Computed values

| compound | symmetry | case | method | remark | result |
|---|---|---|---|---|---|
| ZrN | Fm-3m, no. 225 | Al_{Zr} center | optB86b-vdW on r²SCAN geometries | not checked against measurements | solution energy (against bulk Al and bulk Zr) 2.42 eV |
| VN | P-6m2, no. 187 | Ru_{N} center | PBEsol on r²SCAN geometries | not checked against measurements | solution energy (against bulk Ru and N2) 10.00 eV |
| one Sn interstitial in carbon-doped oxide (SiCOH) with one in four bridges being CH2 | - | q = +2, EF = Eg/2 above the VBM, average of the lowest-energy sites of all cells | HSE06 on r²SCAN geometries | not checked against measurements; the glass is a bond-switching model | solution energy (against a free Sn atom) 0.82 eV |
| TaC | Fm-3m, no. 225 | Ni_{i} center | optB86b-vdW on r²SCAN geometries | not checked against measurements | solution energy (against bulk Ni) 4.64 eV |
| Ni3Al | Pm-3m, no. 221 | bound C–vacancy pair, with the vacancy on the Al site,, C coordinated by 6 Ni, vacancy formation energy included, C from CH4 releasing H2, removed Al referenced to elemental Al | r²SCAN+rVV10 on rescaled r²SCAN geometries | not checked against measurements; run without spin, though r2SCAN would give the crystal moments | solution energy (without zero-point energy) 4.62 eV; solution energy (with zero-point energy from r2SCAN) 4.08 eV |
| glassy SiO_x at x = 1.5 (Si44O66 structural model) | - | one H2 molecule, lowest-energy site in one cell, centered 3.05 Å from the nearest atom of the pristine glass, shortest contact H–O 2.89 Å | rev-vdW-DF2 on r²SCAN+rVV10 geometries | not checked against measurements; the glass is a bond-switching model | solution energy (from the free gas, negative if bound) -0.14 eV |
| organosilicate glass (SiCOH) with one methyl group to three Si (modelled as Si30C10O55H30) | - | one He atom, at one cell's lowest site, centred 2.98 Å from the nearest atom of the undisturbed glass, closest contact He to O 2.99 Å | r²SCAN on r²SCAN+rVV10 geometries | not checked against measurements; the glass is a bond-switching model | solution energy (from the free gas, negative if bound) 0.00 eV |
| TiAl3 | I4/mmm | O trapped at a vacancy of Ti, O next to 3 Al and 1 Ti, including the vacancy's formation, O taken from O2 gas, removed Ti referred to the pure element | PBEsol on rescaled r²SCAN geometries | not checked against measurements | solution energy (without zero-point energy) -0.65 eV; solution energy (with zero-point energy from r2SCAN) -0.62 eV |